First-principles data

According to DFT-HSE06, interstitial H next to interstitial H in cubic Y2O3 (space group Ia-3) (charge -1, spin 1/2, about C3 symmetry, nucleus: Y with 6 O at 2.27 to 2.31 Å, 4.36 Å from the atom with the most spin, mean of 3 alike) (remark: this charge is never the stable one; the isotropic part lacks core polarization) has a smallest-magnitude principal value of the ⁸⁹Y hyperfine tensor of -2.40 MHz, a ⁸⁹Y principal hyperfine coupling constant (intermediate in magnitude) of -2.43 MHz and a ⁸⁹Y hyperfine A-tensor eigenvalue of largest magnitude of -3.73 MHz.